First-principles data

AgCu4NiSn2 [Pm], (010) plane strained biaxially by -1% / BLYP / near-Fermi-level density of states (DOS, window half-width ≈ 0.2 eV) 0.368 states/eV per atom
SiSTe [P2/m] / r2SCAN+rVV10 / near-Fermi-level density of states (DOS, window half-width ≈ 0.2 eV) 0.146 states/eV per atom / G_Hill 13.99 GPa / VRH Young's modulus 37.20 GPa / isotropic Poisson ratio (VRH) 0.329 / aggregate compressional wave velocity VP 3.496 km/s / shear sound speed (polycrystalline) 1.765 km/s
TiAuTl2 [P4/mmm] / LAK / near-Fermi-level density of states (DOS, window half-width ≈ 0.2 eV) 0.667 states/eV per atom / mean carrier speed at the Fermi energy 3.787 10⁵ m/s
CeSi2 [I41/amd], constrained to the PuSi2 lattice / DFT (r2SCAN) / near-Fermi-level density of states (DOS, window half-width ≈ 0.2 eV) 1.449 states/eV per atom
Rh6PdCu [C2/m] / r2SCAN+rVV10 / near-Fermi-level density of states (DOS, window half-width ≈ 0.2 eV) 1.323 states/eV per atom
Hf3S5Te [P3m1], (0001) plane strained biaxially by +3.6% / vdW-DF-cx / near-Fermi-level density of states (DOS, window half-width ≈ 0.2 eV) 0.207 states/eV per atom
Nb2Fe3Co [R-3m] / AM05 / near-Fermi-level density of states (DOS, window half-width ≈ 0.2 eV) 1.518 states/eV per atom / spin polarisation near the Fermi level -20.06 % / largest local spin magnetic moment μ_spin 1.484 μB
In4GaPSb4 [R3m] / vdW-DF-cx / near-Fermi-level density of states (DOS, window half-width ≈ 0.2 eV) 0.094 states/eV per atom
Ta2HfS2Se4 [P3m1], pressurized to 4 GPa / r2SCAN+D3(BJ) / near-Fermi-level density of states (DOS, window half-width ≈ 0.2 eV) 0.535 states/eV per atom
YSb [Pm-3m], constrained to the LaSb lattice / AM05+SOC / near-Fermi-level density of states (DOS, window half-width ≈ 0.2 eV) 0.845 states/eV per atom
MgMnIrPt [F-43m] / LDA (VWN) (remark: not the ground state) / near-Fermi-level density of states (DOS, window half-width ≈ 0.2 eV) 0.653 states/eV per atom / mean carrier speed at the Fermi energy 2.223 10⁵ m/s / spin polarisation near the Fermi level 74.72 % / largest local spin magnetic moment μ_spin 3.429 μB
Ti5MoRh4 [P4/mmm] / hybrid DFT (HSE06) / near-Fermi-level density of states (DOS, window half-width ≈ 0.2 eV) 0.597 states/eV per atom
Cu5S4Te [I-4] / DFT (PBEsol) / near-Fermi-level density of states (DOS, window half-width ≈ 0.2 eV) 0.759 states/eV per atom
Mn2V2Cr3Ru [Pmmm] / DFT (PBEsol) (remark: doubtful) / near-Fermi-level density of states (DOS, window half-width ≈ 0.2 eV) 0.836 states/eV per atom / spin polarisation near the Fermi level 39.24 % / largest local spin magnetic moment μ_spin 2.251 μB
Sn3Se4 [C2/m], biaxially strained by -3% in the (001) plane, cell otherwise fixed / DFT (r2SCAN) / near-Fermi-level density of states (DOS, window half-width ≈ 0.2 eV) 0.342 states/eV per atom / strain energy Es 17.39 meV atom⁻¹ / mean in-plane stress σ∥ (positive = tensile) -3.500 GPa
Sc2MnNi3 [Cmmm], +1.6% uniaxial strain along [001], other dimensions held / DFT (LDA) / near-Fermi-level density of states (DOS, window half-width ≈ 0.2 eV) 0.748 states/eV per atom / spin polarisation near the Fermi level -27.10 % / largest local spin magnetic moment μ_spin 3.261 μB